Computed values

Q: What does r2SCAN+rVV10 give for orthorhombic InCr2V2Te8 in Imm2?
A: The density of states at the Fermi level is 0.18 per eV per atom.

Q: What does r2SCAN shifted to the HSE06 gap give for orthorhombic YTaCo2Sb2 in Pmn2_1?
A: The calculated absorption onset relative to the band gap is 0.15 eV, the direct optical absorption onset E_onset at 10 μm⁻¹ is 1.96 eV, the coefficient of direct absorption for 589 nm light is 22 per μm and the η_max of an ideal 0.5 μm thick solar cell (direct transitions only) is 28.3 %.

Q: What does r2SCAN+U give for monoclinic Sr3TiV2O9 in C2?
A: The electron effective mass mn* (density of states) is 2.2 m₀, the effective density of states in the conduction band at 300 K is 8e+19 cm⁻³, the separation between the lowest conduction band and the next one of the same spin is 0.55 eV, the mh* is 2.9 m₀, the valence-band density-of-states effective mass is 4.3 m₀ and the VB effective density of states at 300 K is 2.2e+20 cm⁻³.

Q: What does DFT (r2SCAN) give for Ce2TiTaN5 in Cmc21?
A: The local magnetic moment on Ti is 0.05 Bohr magnetons and the local magnetic moment on Ta is 0.03 Bohr magnetons.

Q: What does r2SCAN+rVV10 give for K2Sc2Bi2Se in I4/mmm?
A: The density of states at the Fermi level is 0.18 per eV per atom.

Q: What does r2SCAN+rVV10 give for La6SbAs2P3 in C2/m?
A: The principal component of the electric field gradient at the antimony site is 1.08 ×10²¹ V/m², the antimony electric field gradient (EFG) asymmetry parameter is 0.45, the Sb quadrupolar coupling constant CQ (absolute value) is 14.2 MHz, the highest NQR transition frequency for Sb is 4.12 MHz, the principal component of the electric field gradient at the arsenic site is 0.38 ×10²¹ V/m² and the arsenic electric field gradient (EFG) asymmetry parameter is 0.15.

Task: estimate the DFT (r2SCAN) result for cubic MnCoRuAl in F-43m.
Answer: magnetization M 0.00 μ_B/atom

Task: estimate the DFT (r2SCAN) result for K2MgPuS4 in P2/m.
Answer: local magnetic moment on Pu 4.04 Bohr magnetons

Q: What does DFT (r2SCAN) give for orthorhombic AgZnGa3 in Cmcm?
A: The mean net atomic charge of Ag from Bader analysis is -0.22 e, the mean net atomic charge of Zn from Bader analysis is -0.04 e and the mean net atomic charge of Ga from Bader analysis is 0.09 e.

Task: estimate the r2SCAN+U result for monoclinic CuMnO2 in C2/m.
Answer: mean Bader basin volume V_Bader of Cu 14.9 Å³, mean Bader basin volume V_Bader of Mn 8.1 Å³ and mean Bader basin volume V_Bader of O 11.7 Å³

Task: estimate the DFT (r2SCAN) result for La6Co2Bi in Immm.
Answer: atomic volume 30.1 Å³/atom

Q: What does r2SCAN+rVV10 give for BaSr2As6 in Cmmm?
A: The first-neighbor distance r(As–As) is 2.46 Å, the nearest-neighbour bond length d(Sr–As) is 3.25 Å and the nearest-neighbour bond length d(Ba–As) is 3.55 Å.

Q: What does DFT (r2SCAN) give for tetragonal Ta2Pd9Ga in P4/mmm?
A: The ε2 at 3 eV excluding the intraband (Drude) term is 23 and the ε2 at 5 eV excluding the intraband (Drude) term is 7.6.

Task: estimate the r2SCAN+rVV10 result for Y4CCl6 in Pbam.
Answer: calculated E_gap 0.00 eV

Task: estimate the r2SCAN+rVV10 result for monoclinic AgInCl5 in C2/c.
Answer: valence-band density-of-states effective mass 10 m₀, VB effective density of states at 300 K 8.1e+20 cm⁻³ and splitting between the top valence band and the next same-spin band 0.47 eV

Measurements on RbMnBr3 (P63/mmc) find an ordered moment of 3.6 μB (CsNiCl3 type, for Mn, extrapolated to 0 K, neutron diffraction).
Q: What does hybrid DFT (HSE06) give for RbMnBr3 in P63/mmc?
A: The largest absolute integrated magnetization in any Mn atomic sphere is 4.53 Bohr magnetons.

Q: What does DFT (r2SCAN) give for tetragonal hafnium diphosphide in I4/mcm?
A: The maximum ρλ over the transport axes is 39.7 ×10⁻¹⁶ Ω m².

Q: What does DFT (r2SCAN) give for orthorhombic Cr5FeIr6 in Immm?
A: The Fermi-level density of states g(EF) in the presence of SOC is 0.93 per eV per atom and the cohesive energy including spin-orbit coupling is 5.29 eV atom⁻¹.

Q: What does r2SCAN+rVV10 give for triclinic CuC3N2H4Cl3 in P-1?
A: The splitting between the top valence band and the next same-spin band is 0.01 eV.

Task: estimate the r2SCAN shifted to the HSE06 gap result for rhombohedral Ag2ZnSnCl6 in R3.
Answer: refractive index at 589 nm (E ⊥ c) 2.12 and c-axis refractive index at 589 nm 2.10

Task: estimate the r2SCAN+U result for CsTl2UCl6 in R3.
Answer: U spin moment magnitude (with SOC) 2.61 Bohr magnetons and net spin moment μS from a spin-orbit calculation 2.90 μB per formula unit

Q: What does DFT (r2SCAN) give for monoclinic holmium(III) sulfide in P2_1/m?
A: The nearest-neighbour bond length d(Ho–S) is 2.62 Å.

Task: estimate the DFT (r2SCAN) result for monoclinic La2Y3Ir2 in C2/m.
Answer: magnetization M 0.05 μ_B/atom

Q: What does r2SCAN+U give for orthorhombic Fr2TiF5 in Pmmm?
A: The electron effective mass along the a axis is 6.4 m₀.

Q: What does DFT (r2SCAN) give for orthorhombic TiZn6Al in Cmmm?
A: The ε2 at 0.5 eV excluding the intraband (Drude) term is 43, the ε2 at 0.75 eV excluding the intraband (Drude) term is 51, the ε2 at 1 eV excluding the intraband (Drude) term is 47, the ε2 at 1.25 eV excluding the intraband (Drude) term is 40, the ε2 at 1.5 eV excluding the intraband (Drude) term is 42 and the ε2 at 2 eV excluding the intraband (Drude) term is 35.

Q: What does r2SCAN+U give for CaEuFeNbO6 in F-43m?
A: The atomic volume is 12.3 Å³/atom.

Q: What does DFT (r2SCAN) give for trigonal AgMgAlCl6 in P-31c?
A: The atomic volume is 22.2 Å³/atom.

Q: What does r2SCAN + spin-orbit coupling give for orthorhombic Sr5Ge2Te2 in Cmce?
A: The valence-band spin splitting Δv is 0.00 meV, the valence-band spin-splitting coefficient α is 0.00 eV Å, the CB spin splitting is 0.00 meV and the k-linear conduction-band spin-splitting coefficient is 0.00 eV Å.

Q: What does r2SCAN+rVV10 give for orthorhombic Sr11AlSb9 in Iba2?
A: The Al 3p orbital occupancy per atom is 2.1, the Sb 5s orbital occupancy per atom is 1.7, the centre of gravity of the occupied Sb 5s states with respect to the top of the valence band is -8.43 eV, the Sb 5p orbital occupancy per atom is 4.7 and the centre of gravity of the occupied Sb 5p states with respect to the top of the valence band is -1.52 eV.

Task: estimate the DFT (r2SCAN) result for TaVS in P21/c.
Answer: average imaginary part of the interband relative permittivity (800–2500 nm) 40

Task: estimate the hybrid DFT (HSE06) result for monoclinic Li4FeCr3O8 in C2/m.
Answer: calculated E_gap 3.50 eV

Q: What does r2SCAN+rVV10 give for Rb2AgInAs2 in Ibam?
A: The Rb 4p orbital occupancy per atom is 6.0, the centre of gravity of the occupied Rb 4p states with respect to the top of the valence band is -12.19 eV, the Ag 4d orbital occupancy per atom is 9.9, the centre of gravity of the occupied Ag 4d states with respect to the top of the valence band is -4.05 eV, the In 5s orbital occupancy per atom is 1.0 and the centre of gravity of the occupied In 5s states with respect to the top of the valence band is -6.03 eV.